Calculated properties

With rVV10, we obtain for a 2D sheet of ruthenium monosulfide (P4/nmm) (2 layers) a work function of 4.85 eV.